Within HSE06 on r²SCAN geometries, an In atom (neighbours O at 2.04, 2.17, 2.18, 2.25, 2.32 and 2.56 Å; nearest metal Zn at 3.12 Å; 5.46 Å from the defect) at an O vacancy (charge +1; the missing O was bonded to 1 Ga and 2 Zn; nearest metals Ga at 1.7 Å, Zn at 2.1 Å, Zn at 2.4 Å, Ga at 3.2 Å and Ga at 3.4 Å) in amorphous InGaZnO4 (remark: a learned potential made the glass; it may ionize in a larger cell; this form is never the stable one in HSE06) is found to have an integrated s spin density within the atom's PAW sphere of 0.002 electrons, a np↑ − np↓ within the atomic PAW sphere of 0.001 electrons and an atomic d spin population ρd within the PAW radius of 0.000 electrons.